Computed values

trigonal Cd<sub>2</sub>Hg<sub>2</sub>SSe<sub>3</sub> (P3m1), (11-20)-oriented surface, 4.3-Å-thick slab by DFT-HSE06 → computed smallest direct gap 2.639 eV
rhombohedral NiAgCu<sub>2</sub> (R3m), (11-20)-oriented surface, 6.6-Å-thick slab by DFT-HSE06 → computed band gap 0.0 eV